Q: What does HSE06 give for a neutral Sn antisite on the Pb site in monoclinic Pb₂CdSn₂S₅ (C2/m) (cell size N_atoms = 30)?
A: The mean outward NN displacement Δr around the defect is -0.043 Å.

Task: estimate the r2SCAN result for a neutral Al antisite on the Ru site (site 2 of 2) in tetragonal Ru₂CoAl₃ (P4/nmm) (cell size N_atoms = 24).
Answer: mean outward NN displacement Δr around the defect 0.103 Å and displacement d_max of the most displaced host atom 0.133 Å

Q: What does r2SCAN give for a neutral O vacancy defect (site 3 of 3) in monoclinic LaCuO₃ (P2₁/c) (cell size N_atoms = 40)?
A: The mean outward NN displacement Δr around the defect is 0.217 Å and the displacement d_max of the most displaced host atom is 0.942 Å.

Task: estimate the r2SCAN result for a neutral As vacancy defect (site 2 of 3) in monoclinic AlB₃PAs₃ (Pm) (cell size N_atoms = 32).
Answer: mean outward NN displacement Δr around the defect -0.576 Å and displacement d_max of the most displaced host atom 2.374 Å